Computed values

Q: What does HSE06+D3(BJ) give for ordered Hf0.5Zr0.5O2 in P-4m2 ((001) in-plane biaxial strain of +2.4%, no out-of-plane cell relaxation)?
A: The calculated band gap is 5.59 eV.